{"compound": "TiW2Al2", "space_group": "P4/mbm", "method": "DFT (PBEsol)", "E_form [eV per atom]": 0.0}
{"compound": "La2Ir3CuGa4", "space_group": "P-4m2", "method": "HSEsol", "calculated bandgap energy [eV]": 0.0}
{"compound": "Br2Li5N", "space_group": "#71", "system": "+1.5% biaxial strain in the (001) plane", "method": "MACE-MPA-0 (machine-learned potential)", "average volume per atom [Å³/atom]": 18}
{"compound": "zinc telluride", "space_group": "#160", "expt.": "ZnTe (F-43m): shear modulus 23.5 GPa, Young's modulus 61.1 GPa; ZnTe (phase not stated): hole mass 0.6 m_e (directional geometric average mass)", "method": "optB88-vdW", "directionally averaged hole effective mass (harmonic mean) [m₀]": 0.224, "modulus of rigidity (Hill average) [GPa]": 21.61, "E_Hill [GPa]": 57.10, "single-crystal elastic constant C11 [GPa]": 83.35, "single-crystal elastic constant C12 [GPa]": 42.79}
{"compound": "Cd4CsKNa2P4", "space_group": "#107", "system": "on the lattice of CsKNa2Mg4P4", "method": "N12", "calculated bandgap energy [eV]": 0.5}
{"compound": "GeSe", "space_group": "P63/mmc", "expt.": "GeSe (orthorhombic, Pnma): density 5.52 g/cm³", "method": "r²SCAN+rVV10", "theoretical density [g/cm^3]": 5.610, "mean nearest-neighbour distance [angstrom]": 2.826, "lattice constant a [angstrom]": 3.869, "c-axis length [angstrom]": 6.922, "shortest distance between germanium and a neighbouring atom [angstrom]": 2.826}
{"compound": "CaFeO6Te", "space_group": "#149", "system": "spins parallel", "method": "DFT (PBEsol)", "lattice constant a [angstrom]": 5.027, "c-axis length [angstrom]": 5.046, "theoretical density [g/cm^3]": 4.803, "mean nearest-neighbour distance [angstrom]": 1.939}
{"compound": "CuF2LiPb2S2", "space_group": "#115", "system": "-3.6% biaxial strain in the (001) plane", "method": "r2SCAN meta-GGA", "average volume per atom [Å³/atom]": 17}